Formula, Symmetry, System, Functional, Remark, Result, expt.
Sn2GeSSe5, -, 2D sheet, revPBE+D3(BJ), -, computed width of the largest electronic gap close to E_F 0.558 eV; computed HOMO-LUMO energy gap ΔE_HL 0.558 eV, -
titanium orthosilicate (TiSiO4), "Cmmm, orthorhombic", "substitutional F impurity at the O site (F_{O}) (next to 2 Si and 1 Ti), 12.5% F doping", r2SCAN+rVV10, -, computed width of the largest electronic gap close to E_F 1.949 eV; computed HOMO-LUMO energy gap ΔE_HL 0.000 eV, -
α-caesium chloride, "Pm-3m, cubic", -, SCAN, -, computed width of the largest electronic gap close to E_F 5.856 eV; computed HOMO-LUMO energy gap ΔE_HL 5.856 eV, band gap = 8.3 eV
BaNCSCl, P21/m, "As substituting for C, 25% As", HSE06@PBE, doubtful, computed width of the largest electronic gap close to E_F 1.690 eV, -
monoclinic gallium sesquioxide, -, -, DFT-r2SCAN, -, computed width of the largest electronic gap close to E_F 3.026 eV; computed HOMO-LUMO energy gap ΔE_HL 3.026 eV, band gap = 4.87 eV (single crystal)
ordered HgSe0.5Te0.5, "P3m1, trigonal", "substitutional Mn impurity at the Hg site (Mn_{Hg}) (next to 1 Se and 3 Te), site fraction 1/18", PBE0, -, computed width of the largest electronic gap close to E_F 1.128 eV; computed HOMO-LUMO energy gap ΔE_HL 1.128 eV; max. atomic spin moment m_s 4.371 μB, -
scandium indium gallium nitride ScIn2GaN4, "P3m1, trigonal", -, WC, -, computed width of the largest electronic gap close to E_F 0.698 eV; computed HOMO-LUMO energy gap ΔE_HL 0.698 eV, -
ordered AlP0.5As0.5, "P3m1, trigonal", "substitutional Sn impurity at the Al site (Sn_{Al}) (next to 3 As and 1 P), site fraction 1/18", DFT-PBEsol, -, computed width of the largest electronic gap close to E_F 1.240 eV; computed HOMO-LUMO energy gap ΔE_HL 0.000 eV, -
greenockite (cadmium monosulfide), -, -, DFT-r2SCAN, -, computed width of the largest electronic gap close to E_F 1.682 eV; computed HOMO-LUMO energy gap ΔE_HL 1.682 eV, band gap = 2.4 eV (295 K)
Pb4SnS4Se, "R3m, rhombohedral", -, revTPSS, -, computed width of the largest electronic gap close to E_F 0.237 eV; computed HOMO-LUMO energy gap ΔE_HL 0.237 eV, -
InBAlAs3, "Imm2, orthorhombic", "neutral Al on the In site (Al_{In}), calculated in a cell of 30 atoms", HSE06@PBE, -, computed width of the largest electronic gap close to E_F 1.018 eV; computed HOMO-LUMO energy gap ΔE_HL 1.018 eV, -
nevskite (BiSe), P-3m1, "Sb substituting for Bi (site 2 of 3), 16.7% Sb", PBE0, -, computed width of the largest electronic gap close to E_F 0.707 eV; computed HOMO-LUMO energy gap ΔE_HL 0.707 eV, -